TiAl₂Ca₃Si₃O₁₃F₂ (space group P1̄, No. 2) was studied in r2SCAN + spin-orbit coupling, where its valence spin splitting equals 0.00 meV, its valence spin splitting coefficient α equals 0.00 eV Å, its conduction spin splitting equals 0.00 meV and its conduction spin splitting coefficient α equals 0.00 eV Å.
Within HSE06 hybrid DFT, Tl₃Cs₂Sb (space group C2/c, No. 15) is found to have a calculated band gap of 0.00 eV.
ScSeCl (space group Pmmn, No. 59) was studied in r2SCAN+rVV10, where its volume equals 24.7 Å³ per atom.
Within HSE06 hybrid DFT, Ba2NF (space group R-3m) is found to have a calculated least direct gap of 1.91 eV and a calculated band gap with spin-orbit coupling of 1.90 eV.
NbVRu (space group P4/nmm) was studied in r2SCAN meta-GGA, where its states at the Fermi level equals 0.72 per eV per atom.
Ce₂PCl₂ (space group P3̄m1, No. 164) was studied in r2SCAN+rVV10, where its nearest neighbours (Ce–P) equals 2.90 Å and its nearest neighbours (Ce–Cl) equals 2.91 Å.
Within r2SCAN+rVV10, Al₂ZnTe₂Se₂ (space group C2, No. 5) is found to have a mean electron effective mass of 0.26 electron masses.
C₄H₄N₂NiO₁₀V₄ (space group Cmcm, No. 63) was studied in r2SCAN+rVV10, where its nearest neighbours (C–H) equals 1.08 Å, its nearest neighbours (C–N) equals 1.33 Å, its nearest neighbours (V–O) equals 1.63 Å and its nearest neighbours (Ni–O) equals 2.00 Å.